First-principles data

1. orthorhombic CdSnAs2 (cadmium tin arsenide) (Pna21, no. 33), (100) face: r²SCAN+rVV10 surface energy 0.62 J/m²
2. orthorhombic InVMoF6 (Ima2, no. 46): r²SCAN (remark: the magnetic order is undecided) net moment 0.00 μB per atom
3. BiAl3Te6 (C2): r²SCAN+rVV10 density 5.11 g/cm³, energy above competing phases 85 meV/atom, cohesive energy 3.26 eV/atom
4. monoclinic Nd2CuAlO6 (P21/c, no. 14): r²SCAN energy of formation -2.85 eV per atom
5. orthorhombic MnFeHfN3 (Pmm2, no. 25): r²SCAN (remark: the magnetic order is undecided) net moment 0.38 μB per atom
6. HfMnCoAl (P4/nmm): r²SCAN largest atomic moment 3.06 μB, magnetisation 0.34 T, size of the spin polarisation at Fermi level 58 %
7. tetragonal Co2Ge3S8 (P-4, no. 81), double counting: following, bands: pbesol, kelvin: 600: PBEsol+DMFT at 600 K, paramagnetic gap of the paramagnet by DMFT 1.9 eV, paramagnet's largest lasting local moment along one axis by DMFT 2.77 μB, largest instantaneous local moment along one axis by DMFT 2.82 μB
8. triclinic GaMoSbSe5 (P1, no. 1): r²SCAN+rVV10 volume 25.6 Å³ per atom
9. rhombohedral CaTi(BO3)2 (R-3, no. 148): r²SCAN volume 10.4 Å³ per atom
10. hexagonal Ru3Rh (P63/mmc, no. 194): r²SCAN energy of formation 0.04 eV per atom
11. orthorhombic KLi3ThO4 (Pnma, no. 62): r²SCAN net moment 0.00 μB per atom
12. monoclinic Cr2O2(BO3) (C2/c, no. 15): r²SCAN+U energy of formation -2.35 eV per atom
13. rhombohedral Mo2O3 (molybdenum sesquioxide) (R-3c, no. 167): HSE06 density 7.78 g/cm³
14. Be4SiP4 (P-43m): r²SCAN calculated band gap 0.00 eV
15. RuSiO4 (I-4): r²SCAN density 3.33 g/cm³, energy above competing phases 546 meV/atom, cohesive energy 5.28 eV/atom
16. Cu9Ge (P-1): r²SCAN energy of formation 0.00 eV per atom
17. beta-nickel(II) pyrophosphate: r²SCAN+U energy of formation -2.09 eV per atom
18. MgAl2Se4 (Pnma): r²SCAN shear modulus 30 GPa, Young's modulus 77 GPa
19. rhombohedral ZrNbMn4 (R3m, no. 160): r²SCAN bulk modulus 87 GPa
20. rhombohedral Fe2AlC (R-3m, no. 166): PBEsol density 6.09 g/cm³, energy above competing phases 75 meV/atom, states at Fermi level 0.69 per eV per atom
21. orthorhombic Pt2NiIn (Cmcm, no. 63): r²SCAN density 15.29 g/cm³, energy above competing phases 60 meV/atom, cohesive energy 4.95 eV/atom, states at Fermi level 0.51 per eV per atom
22. hexagonal LuPtAu (P-62m, no. 189): r²SCAN net moment 0.00 μB per atom
23. triclinic CaAlO2 (P1, no. 1): r²SCAN density 3.21 g/cm³, energy above competing phases 63 meV/atom, cohesive energy 5.80 eV/atom, states at Fermi level 0.05 per eV per atom
24. tetragonal TaGa2Ge2 (P4mm, no. 99), no spin: r²SCAN calculated band gap 0.00 eV
25. tetragonal Pb6CuTi5O17 (P4mm, no. 99): r²SCAN+rVV10 bulk modulus 86 GPa
26. monoclinic NbWCo2 (P21/m, no. 11): r²SCAN net moment 0.00 μB per atom
27. orthorhombic NbO2I (Pnma, no. 62), (100) face: r²SCAN+D4 surface energy 0.10 J/m²
28. monoclinic ordered BiSbTe0.5Se2.5 (Pm, no. 6): HSE06 calculated band gap 0.55 eV
29. tetragonal Cs2TlGaO4 (I-4, no. 82): r²SCAN net moment 0.00 μB per atom
30. tetragonal TiMo2Fe2Ru4Zn2Sb (I4/mmm, no. 139), (100) face: r²SCAN work function 4.54 eV
31. FeSi-type PtAl: r²SCAN net moment 0.00 μB per atom
32. orthorhombic CuNiO3 (Imm2, no. 44): r²SCAN (remark: the magnetic order is undecided) largest atomic moment 0.78 μB, magnetisation 0.29 T, size of the spin polarisation at Fermi level 9 %, lead of parallel spins over the best other order 0.8 meV per magnetic atom